Calculated properties

When Cu2Cr3SbS8 [R-3m] is calculated with PBEsol+SOC, the DOS near E<sub>F</sub> (about ±0.4 eV) is 0.377 states/eV per atom, the maximum site-projected spin moment is 2.810 Bohr magnetons and the largest absolute orbital contribution to an atom's magnetic moment is 0.023 Bohr magnetons.
We ran HSE06 on Fe-langasite Ba<sub>3</sub>Fe<sub>3</sub>Si<sub>2</sub>TaO<sub>14</sub> (ferromagnetic alignment) and found that its maximum site-projected spin moment is 4.153 Bohr magnetons.
We ran SevenNet-l3i5 (machine-learned potential) on ScAg<sub>5</sub>As [P4/mmm] (+2% biaxial strain parallel to (001)) and found that its energy relative to the unstrained structure is 2.970 meV/atom and its avg. in-plane stress (+ = tension) is 1.174 GPa.
When Y<sub>2</sub>MgAl [P4/mmm] is calculated with HSE12, the calculated E<sub>gap</sub> is 0.00 eV.